U2MoWN8 (I4/mmm)
functional: r²SCAN
remark: doubtful: the cell and its end members may not have kept one structure
mixing enthalpy with respect to P4/mmm UWN4 and P4/mmm UMoN4: -0.822 meV per atom

CaAl2Te4 (P4/nbm), (100) surface plane, film thickness 12.0 Å
functional: r²SCAN
surface energy σ: 0.17 J/m²